DFT results

Crystal, Symmetry, System, Method, Result
La2GeI2, No. 164, -, Boltzmann equation in r2SCAN+D4, average lattice thermal conductivity at 300 K from the Boltzmann transport equation with r2SCAN 3.37 W/mK
α-ZrI2, P21/m, -, Boltzmann equation in r2SCAN+rVV10, average lattice thermal conductivity at 300 K from the Boltzmann transport equation with r2SCAN 4.63 W/mK
SrMgGe2O6, No. 15, temperature: 300, Boltzmann equation in r2SCAN, average lattice thermal conductivity at 300 K from the Boltzmann transport equation with r2SCAN 5.16 W/mK
KTeS, No. 122, temperature: 300, Boltzmann equation in r2SCAN+rVV10, average lattice thermal conductivity at 300 K from the Boltzmann transport equation with r2SCAN 0.44 W/mK; lowest principal lattice thermal conductivity at 300 K from the phonon Boltzmann equation with r2SCAN force constants 0.40 W/mK; ratio of largest to smallest principal lattice thermal conductivity at 300 K from the phonon Boltzmann equation at the r²SCAN level 1.16; mean fractional phonon linewidth ⟨Γ/ω⟩ at T = 300 K from vdW-corrected r²SCAN 5.2 %; off-diagonal share of the phonon thermal conductivity at 300 K (r2SCAN including dispersion interactions) 40 %
CeTh2O6, No. 71, -, Boltzmann equation in r2SCAN, average lattice thermal conductivity at 300 K from the Boltzmann transport equation with r2SCAN 9.79 W/mK
BaB2Se4, Cccm, -, Boltzmann equation in r2SCAN+rVV10, average lattice thermal conductivity at 300 K from the Boltzmann transport equation with r2SCAN 3.92 W/mK
Na2SrHgSb2, No. 26, temperature: 300, Boltzmann equation in r2SCAN, average lattice thermal conductivity at 300 K from the Boltzmann transport equation with r2SCAN 0.40 W/mK
KBeB3N4, No. 25, temperature: 300, Boltzmann equation in r2SCAN, average lattice thermal conductivity at 300 K from the Boltzmann transport equation with r2SCAN 20.99 W/mK; lowest directional κL at 300 K (r2SCAN) 2.38 W/mK; maximum-to-minimum directional phonon thermal conductivity ratio at 300 K from the r²SCAN functional 12.9; average frequency-normalised phonon broadening at 300 K at the r2SCAN level 3.9 %; wave-like tunneling fraction of the lattice thermal conductivity at 300 K from the Boltzmann transport equation with r2SCAN 1 %
Sr3SiO, No. 62, -, Boltzmann equation in r2SCAN+rVV10, average lattice thermal conductivity at 300 K from the Boltzmann transport equation with r2SCAN 2.70 W/mK; lowest principal lattice thermal conductivity at 300 K from the phonon Boltzmann equation with r2SCAN force constants 2.63 W/mK; ratio of largest to smallest principal lattice thermal conductivity at 300 K from the phonon Boltzmann equation at the r²SCAN level 1.05
Li2PtO3, No. 12, "temperature: 300, grain: 20", Boltzmann equation in r2SCAN, average lattice thermal conductivity at 300 K from the Boltzmann transport equation with r2SCAN 4.06 W/mK; lowest principal lattice thermal conductivity at 300 K from the phonon Boltzmann equation with r2SCAN force constants 2.92 W/mK; ratio of largest to smallest principal lattice thermal conductivity at 300 K from the phonon Boltzmann equation at the r²SCAN level 1.59; r2SCAN BTE mode-averaged phonon linewidth normalized by frequency at 300 K 5.1 %; r2SCAN κph at 300 K for a crystallite size of 20 nm 2.3 W/mK
Tm(OH)2Cl, No. 11, -, Boltzmann equation in r2SCAN+rVV10, average lattice thermal conductivity at 300 K from the Boltzmann transport equation with r2SCAN 5.56 W/mK; lowest principal lattice thermal conductivity at 300 K from the phonon Boltzmann equation with r2SCAN force constants 2.78 W/mK; wave-like tunneling fraction of the lattice thermal conductivity at 300 K from the Boltzmann transport equation with r2SCAN 5 %; mean fractional phonon linewidth ⟨Γ/ω⟩ at T = 300 K from vdW-corrected r²SCAN 5.0 %; maximum-to-minimum directional phonon thermal conductivity ratio at 300 K from vdW-corrected r²SCAN 3.1
InF3, No. 167, temperature: 300, Boltzmann equation in r2SCAN, average lattice thermal conductivity at 300 K from the Boltzmann transport equation with r2SCAN 4.91 W/mK
K5AuO2I2, Pbam, temperature: 300, Boltzmann equation in r2SCAN, average lattice thermal conductivity at 300 K from the Boltzmann transport equation with r2SCAN 0.90 W/mK; lowest principal lattice thermal conductivity at 300 K from the phonon Boltzmann equation with r2SCAN force constants 0.83 W/mK; ratio of largest to smallest principal lattice thermal conductivity at 300 K from the phonon Boltzmann equation at the r²SCAN level 1.17; average frequency-normalised phonon broadening at 300 K at the r2SCAN level 4.4 %; proportion of the phonon thermal conductivity due to interband tunnelling at 300 K in r2SCAN 18 %
MgGa2As2S4, P-3m1, temperature: 300, Boltzmann equation in r2SCAN+rVV10, average lattice thermal conductivity at 300 K from the Boltzmann transport equation with r2SCAN 19.79 W/mK; lowest principal lattice thermal conductivity at 300 K from the phonon Boltzmann equation with r2SCAN force constants 0.85 W/mK; maximum-to-minimum directional phonon thermal conductivity ratio at 300 K from vdW-corrected r²SCAN 34.5; mean fractional phonon linewidth ⟨Γ/ω⟩ at T = 300 K from vdW-corrected r²SCAN 0.8 %; wave-like tunneling fraction of the lattice thermal conductivity at 300 K from the Boltzmann transport equation with r2SCAN 1 %
Ca3As2P, No. 189, -, Boltzmann equation in r2SCAN+rVV10, average lattice thermal conductivity at 300 K from the Boltzmann transport equation with r2SCAN 4.74 W/mK
LuOBr, No. 129, temperature: 300, Boltzmann equation in r2SCAN+rVV10, average lattice thermal conductivity at 300 K from the Boltzmann transport equation with r2SCAN 5.42 W/mK; lowest principal lattice thermal conductivity at 300 K from the phonon Boltzmann equation with r2SCAN force constants 0.75 W/mK; maximum-to-minimum directional phonon thermal conductivity ratio at 300 K from vdW-corrected r²SCAN 10.4; mean fractional phonon linewidth ⟨Γ/ω⟩ at T = 300 K from vdW-corrected r²SCAN 1.9 %; wave-like tunneling fraction of the lattice thermal conductivity at 300 K from the Boltzmann transport equation with r2SCAN 2 %